reaction Ir(EtCp)(chd)* → Ir(EtCp)* + chd* on Ir(111) precovered with 1.2 (EtCp) per nm², 1.61 nm² cell, chd: 1,3-cyclohexadiene by harmonic transition-state theory on optB88-vdW//rev-vdW-DF2 (remark: the same calculation in rev-vdW-DF2 missed its lab check on clean surfaces' barriers; may be too fast, as any rise to the separated fragments isn't counted) → log10(k<sub>1</sub>/s⁻¹), forward step, T = 200 °C -16.1, log10(k<sub>1</sub>/s⁻¹), forward step, T = 300 °C -11.3, log10(k<sub>1</sub>/s⁻¹), forward step, T = 400 °C -7.9, log10(s<sub>r</sub>) at 300 °C, with s<sub>r</sub> the reactive sticking coefficient without blocking by the layer -18.7
C<sub>2</sub>H<sub>6</sub>* → 2 CH<sub>3</sub>* on Cu(111) by harmonic transition-state theory on RPBE//rev-vdW-DF2 (remark: the reactant is unbound in this method, so this means little) → log10(k<sub>1</sub>/s⁻¹), forward step, T = 200 °C -21.2, log10(k<sub>1</sub>/s⁻¹), forward step, T = 300 °C -15.5, log10(k<sub>1</sub>/s⁻¹), forward step, T = 400 °C -11.5